Calculated properties

With DFT (LDA), we obtain for a (0001) slab of β-silicon nitride (film 7.3 angstroms in thickness) an electron affinity (EA) of 4.2 eV. As measured, Si3N4 (amorphous) has an electron affinity of 2.1 eV.
Calculations on a two-dimensional (2D) nanosheet of ordered GaTe0.5Se0.5 [P-3m1] (1L nanosheet) with PBE+D3(BJ) (remark: doubtful) yield an electron affinity (EA) of 3.8 eV.
With DFT (LDA), we obtain for a sheet of MoSeTe [P63mc] (2 layers) (remark: doubtful) an electron affinity (EA) of 4.8 eV.
Calculations on a (11-20) slab of Hg3SSeTe [P3m1] (film 6.7 angstroms in thickness) with DFT-PBEsol yield an electron affinity (EA) of 4.5 eV.
Calculations on a two-dimensional (2D) nanosheet of ordered SnS0.5Se1.5 [P-3m1] (2-layer-thick film) with DFT-HSE06 yield an electron affinity (EA) of 5.2 eV.
With r²SCAN+rVV10, we obtain for a two-dimensional (2D) nanosheet of α-bismuth selenide (3-layer-thick film) an electron affinity (EA) of 5.1 eV.
With PW91, we obtain for a (110) slab of γ-lithium metaborate (film 8.9 angstroms in thickness) an electron affinity (EA) of 1.1 eV.
With DFT-PBE, we obtain for the (010) surface of ZrSiC2 [Pmc21] (6.2 Å film) an electron affinity (EA) of 3.5 eV.
With vdW-DF-cx, we obtain for a (010) slab of CaZnF4 [Cmmm] (film 7.1 angstroms in thickness) an electron affinity (EA) of 3.0 eV.
Calculations on a (11-20) slab of LuGaO3 [R3c] (film 10.8 angstroms in thickness) with DFT-r2SCAN yield an electron affinity (EA) of 3.5 eV.
Calculations on a sheet of Ge2SSe [P21/m] (3 layers) with DFT-PBE yield an electron affinity (EA) of 3.6 eV.
With DFT-r2SCAN, we obtain for a (100) slab of LaSiGeTaO8 [I-4m2] (film 6.9 angstroms in thickness) an electron affinity (EA) of 4.0 eV.
Calculations on a (11-20) slab of BaSrNF [R3m] (film 7.7 angstroms in thickness) with DFT-PBEsol yield an electron affinity (EA) of 1.5 eV.
Calculations on a two-dimensional (2D) nanosheet of ordered HfSe1.25S0.75 with DFT-PBE yield an electron affinity (EA) of 5.1 eV.
Calculations on a (11-20) slab of ordered Ga0.5Al0.5N [R3m] (film 4.7 angstroms in thickness) with DFT (LDA) yield an electron affinity (EA) of 4.3 eV.
Calculations on a (11-20) slab of Al4P2AsSb [R3m] (film 4.1 angstroms in thickness) with DFT-PBE yield an electron affinity (EA) of 3.7 eV.
With revTPSS, we obtain for a (100) slab of In4GaPAs4 [I-4m2] (film 8.4 angstroms in thickness) an electron affinity (EA) of 3.9 eV.
Calculations on a (010) slab of SnGeSiN4 [P21/m] (film 7.9 angstroms in thickness) with DFT-r2SCAN yield an electron affinity (EA) of 5.4 eV.
With PBE+D3, we obtain for a (11-20) slab of InGaNAs [R3m] (film 7.4 angstroms in thickness) an electron affinity (EA) of 4.3 eV.
Calculations on the (110) surface of YScN2 [P4/mmm] (11.8 Å film) with WC yield an electron affinity (EA) of 2.9 eV.
Calculations on a two-dimensional (2D) nanosheet of Sc3Sb3SeS2Te6 with DFT-r2SCAN (remark: doubtful) yield an electron affinity (EA) of 3.2 eV.
With PBE+D3(BJ), we obtain for a two-dimensional (2D) nanosheet of Tl2O (thallium(I) oxide) [R-3m] (4-layer-thick film) an electron affinity (EA) of 3.8 eV.
Calculations on the (110) surface of NaAgCl2 [P4/mmm] (11.0 Å film) with DFT-PBE yield an electron affinity (EA) of 3.5 eV.
With DFT-PBE, we obtain for a (110) slab of chalcopyrite copper aluminum ditelluride (film 4.2 angstroms in thickness) an electron affinity (EA) of 3.4 eV.
With PBE+D3, we obtain for a two-dimensional (2D) nanosheet of GeSSe [P3m1] (1L nanosheet) (remark: doubtful) an electron affinity (EA) of 5.9 eV.
With HSE06@PBE, we obtain for a two-dimensional (2D) nanosheet of ZrMo2O8 (zirconium molybdate) [P-3m1] (2-layer-thick film) an electron affinity (EA) of 5.0 eV.
Calculations on a two-dimensional (2D) nanosheet of ordered Mg0.5Zn0.5I2 [P2/m] (2-layer-thick film) with HSE06@PBE yield an electron affinity (EA) of 3.9 eV.
Calculations on a (010) slab of ordered Ga0.75Al0.25As [Cm] (film 6.1 angstroms in thickness) with PBE+D3(BJ) yield an electron affinity (EA) of 4.6 eV.
With DFT-HSE06, we obtain for a two-dimensional (2D) nanosheet of InGa5Te5Se (remark: doubtful) an electron affinity (EA) of 3.7 eV.
With DFT-PBEsol, we obtain for a (0001) slab of hexagonal germanium dioxide (film 5.6 angstroms in thickness) an electron affinity (EA) of 5.6 eV.
With DFT-PBEsol, we obtain for a (001) slab of rock-salt aluminum nitride (film 10.1 angstroms in thickness) an electron affinity (EA) of 1.4 eV. Experimentally, AlN (wurtzite, P63mc) has an electron affinity of 1.9 eV (298 K).
With r²SCAN+rVV10, we obtain for a (11-20) slab of Ge5Si [P3m1] (8.1 Å slab, dangling bonds saturated with H) an electron affinity (EA) of 3.4 eV.